DFT results

When MgScPt (0 0 1) (space group Pnma) (t_film = 12.4 Å) is calculated with HSE06 (remark: doubtful: it includes the strain energy of another functional's geometry), the surface energy γ is 1.30 J/m².

We ran PBEsol on B1 NpTe (1 1 0) (t_film = 8.6 Å) and found that its surface energy γ is 1.02 J/m².